First-principles data

* Ge2Si3C3 (P3m1), +3% shear strain between [11-20] and [1-100]: DFT-LDA mean density of states in a window of roughly ±0.2 eV centred on E_F 0.241 states/eV per atom, E_strained − E_unstrained 4.501 meV per atom, stress in shear 3.584 GPa
* AlSiP (Cm): r2SCAN+D3(BJ) average electronic part of the relative permittivity 9.036, orientationally averaged refractive index in the long-wavelength limit 3.006